Calculated properties

Task: estimate the r²SCAN+rVV10 result for BiSbI6 [C2].
Answer: mean electron effective mass 0.78 electron masses

Q: What does r²SCAN+rVV10 give for Dy5C2Br9 [P21/c, #14]?
A: The mean electron effective mass is 6.90 electron masses.

Task: estimate the r²SCAN+rVV10 result for CsPCl4 [C2/m, #12].
Answer: mean electron effective mass 1.90 electron masses

Task: estimate the r²SCAN+rVV10 result for C3H5F6FeN4O3P [P-1, #2].
Answer: mean electron effective mass 13.00 electron masses

Q: What does r2SCAN give for Bi7O5F11 [C2, #5]?
A: The mean electron effective mass is 1.00 electron masses.

Task: estimate the r²SCAN+rVV10 result for SrCa2Te3 [P-3m1, #164].
Answer: mean electron effective mass 0.36 electron masses

Task: estimate the r²SCAN+U result for MnIn2O5 [Pnma].
Answer: mean electron effective mass 0.74 electron masses

Q: What does r²SCAN+U give for spinel MnIn2O4?
A: The mean electron effective mass is 0.26 electron masses.

Task: estimate the r²SCAN+rVV10 result for AlH4 [P-31m, #162].
Answer: mean electron effective mass 0.50 electron masses

Q: What does r²SCAN+rVV10 give for KCaSmBr6 [P-31c, #163]?
A: The mean electron effective mass is 4.50 electron masses.

Task: estimate the r²SCAN+U result for VPO4·H2O [C2/c, #15].
Answer: mean electron effective mass 4.60 electron masses

Task: estimate the r2SCAN result for NaPrW2O8 [C2/m].
Answer: mean electron effective mass 2.20 electron masses

Q: What does r²SCAN+rVV10 give for Rb3Sr2NpSe6 [C2/m, #12]?
A: The mean electron effective mass is 3.70 electron masses.

Task: estimate the r²SCAN+U result for VSiO3 [C2/c, #15].
Answer: mean electron effective mass 0.47 electron masses

Q: What does r²SCAN+rVV10 give for Cs5CuO2Se [P4/mmm, #123]?
A: The mean electron effective mass is 0.74 electron masses.

Task: estimate the r2SCAN result for Hf3Ni3Sb4 [I-43d, #220].
Answer: mean electron effective mass 0.45 electron masses

Task: estimate the r2SCAN result for YAlO2S [P4mm, #99].
Answer: mean electron effective mass 0.51 electron masses

Task: estimate the r²SCAN+rVV10 result for LiBiI4 [P2/m].
Answer: mean electron effective mass 0.39 electron masses

Q: What does r²SCAN+rVV10 give for K2Th2S5 [Cmce, #64]?
A: The mean electron effective mass is 0.81 electron masses.

Task: estimate the r²SCAN+U+rVV10 result for CoRe2O8 [P-3m1].
Answer: mean electron effective mass 6.30 electron masses

Task: estimate the r2SCAN result for Rh3InSnS2 [R-3m].
Answer: mean electron effective mass 1.10 electron masses

Q: What does r2SCAN give for Sr2Pt3O8 [C2/m, #12]?
A: The mean electron effective mass is 2.30 electron masses.

Task: estimate the r²SCAN+rVV10 result for KHg2InS4 [I222, #23].
Answer: mean electron effective mass 0.30 electron masses

Q: What does r2SCAN give for Ba2Ru3O10 [C2/m, #12]?
A: The mean electron effective mass is 4.20 electron masses.

Task: estimate the r2SCAN result for TlInAs2O7 [P-1].
Answer: mean electron effective mass 1.90 electron masses

Task: estimate the r2SCAN result for PaPu2O8 [P1, #1].
Answer: mean electron effective mass 5.50 electron masses

Q: What does r2SCAN give for Li2CuSiO4 [I-42m, #121]?
A: The mean electron effective mass is 12.00 electron masses.

Task: estimate the r²SCAN+U result for Ca3FeRhO6 [R-3c, #167].
Answer: mean electron effective mass 20.00 electron masses

Q: What does r²SCAN+rVV10 give for Cs3Bi2P3S12 [P21/c, #14]?
A: The mean electron effective mass is 1.50 electron masses.

Q: What does r²SCAN+rVV10 give for NaCHN4·H2O [Pmma, #51]?
A: The mean electron effective mass is 2.50 electron masses.

Task: estimate the r2SCAN result for ZnBe2S3 [Fdd2, #43].
Answer: mean electron effective mass 0.40 electron masses

Q: What does r2SCAN give for AcGaHfO5 [C2/c, #15]?
A: The mean electron effective mass is 0.41 electron masses.